- Cs4H4TeS3 in Cm: HSE06 hybrid DFT formation energy -0.66 eV per atom
- Cd₃Se₂Te in P3m1: optPBE-vdW formation energy -0.54 eV per atom
- Mo₃Au₂ in I4/mmm: WC (remark: doubtful: it includes the strain energy of another functional's geometry) formation energy 0.17 eV per atom
- W2Nb2S4Te3Se in Pm: LAK (remark: doubtful: it includes the strain energy of another functional's geometry) formation energy -0.62 eV per atom
- LaNiAl₃ in I4̄m2: LAK (remark: doubtful: it includes the strain energy of another functional's geometry) formation energy -0.46 eV per atom
- Ni₂CuZn₄ in I4/mmm: SevenNet-l3i5 (machine-learned potential) formation energy -0.17 eV per atom
- Y₂Ga₂AlBAs₆ in C2: r2SCAN meta-GGA formation energy -0.45 eV per atom
- LaPt in Cmcm: DFT (PBEsol) formation energy -1.10 eV per atom [experiment: formation enthalpy = -199 kJ/mol (298 K, high temperature calorimetry)]
- Mg₂Nb₂S₇ in C2/m: r2SCAN+rVV10 (remark: doubtful: it includes the strain energy of another functional's geometry) formation energy -1.10 eV per atom
- Hf3ZrCN3 in Pmm2: r2SCAN-L formation energy -1.72 eV per atom
- InAlTe₃ in Cmc2₁: r2SCAN+D3(BJ) formation energy -0.45 eV per atom
- BaLa₂Ag₃ in P4/mmm: HSE06 hybrid DFT formation energy -0.25 eV per atom
- Ti₆Al₃CN₂ in C2/m: DFT (PBEsol) formation energy -1.07 eV per atom
- ZrMn₄Cu in F4̄3m: SevenNet-l3i5 (machine-learned potential) formation energy 0.00 eV per atom
- Cd₆PtAg in Amm2: AM05 (remark: doubtful: it includes the strain energy of another functional's geometry) formation energy -0.11 eV per atom
- LiBaSH in P4/nmm: DFT-LDA formation energy -1.29 eV per atom
- WSnO4 in P213: r2SCAN+rVV10 formation energy -2.02 eV per atom [experiment: WSnO4 (phase not stated): formation enthalpy = -1163 kJ/mol (298 K)]
- ordered HfPtSTe₂.₅Se₀.₅ in Cm: BEEF-vdW formation energy -0.62 eV per atom
- PdCuZn2 in P4/mmm: PET-OMAD-S (machine-learned potential) (remark: doubtful: it relaxed to a cell whose proportions differ from the given one's by over 8%) formation energy -0.32 eV per atom
- Zr₄ZnAg₃In₄ in Imm2: HSE06 hybrid DFT formation energy -0.26 eV per atom
- ZnPbSn2P3Sb in P1: r2SCAN meta-GGA formation energy -0.02 eV per atom
- ScAgNiSn in F4̄3m: RPA@r2SCAN formation energy -0.40 eV per atom
- Au₂AgZn in P4/mmm: DFT (PBEsol) formation energy -0.15 eV per atom
- AuGeAs in P3m1: HSE06 hybrid DFT formation energy 0.16 eV per atom
- Ba2RuAlO6 in Fm-3m: MACE-MPA-0 (machine-learned potential) (remark: not the ground state) formation energy -2.36 eV per atom
- Li2HgSiSe4 in I-42m: rMS-RPBEl formation energy -0.71 eV per atom
- LiTiCu₄ in F4̄3m: DFT-LDA (remark: doubtful: it includes the strain energy of another functional's geometry) formation energy 0.00 eV per atom
- KAlSe₂ in I4̄2d: PET-OMAD-S (machine-learned potential) formation energy -1.07 eV per atom
- ordered Hg₀.₂₅Zn₀.₇₅S₀.₅Te₀.₅ in R3m: r2SCAN meta-GGA formation energy -0.56 eV per atom
- MoPtNi2 in I4/mmm: HSE06 hybrid DFT (remark: doubtful: it includes the strain energy of another functional's geometry) formation energy -0.04 eV per atom
- Ag3ZnAl6 in P-3m1: HSE06 hybrid DFT (remark: doubtful: it includes the strain energy of another functional's geometry) formation energy -0.01 eV per atom
- TaRuCoMg in F4̄3m: DFT (PBEsol) formation energy -0.23 eV per atom